First-principles data

At the PBEsol level, tetragonal Ta4Mo3 (#139) shows a N(E) within ~0.4 eV of EF of 0.849 states/eV per atom. According to PBEsol, orthorhombic Fe2GeO5 (#63) has a ΔEf of -1.33 eV per atom. At the PBEsol+DMFT level, Heusler LiRhGa2 shows a largest paramagnetic-state d-shell local moment at long times of 0.053 μB and a max. instantaneous d moment of 1.132 μB. At the r2SCAN+rVV10 level, monoclinic CrGaSe3 (#11) shows a total magnetic moment per atom of 0.60 μ_B/atom. According to PBEsol, the neutral As self-interstitial in orthorhombic In5Al2PAs6 (#44) (28-atom cell, from the pure elements) (remark: doubtful) has an E_f of 2.59 eV. At the r²SCAN level, tetragonal Co6Pd(1 0 0) surface (#139) (6.3 Å film) shows a nearest-neighbor distance averaged over all atoms of 2.384 angstrom, a film thickness measured between the outermost atomic centers of 5.407 angstrom and a minimum interatomic distance of 2.340 angstrom. According to HSE06, cubic BaMgGe(1 1 0) surface (#198) (10.2 Å film) has a surface energy σ of 0.58 J m-2. At the PBEsol level, tetragonal Ti5Sb3(1 0 1) surface (#140) (12.0 Å film) shows a work function Φ of 4.07 eV.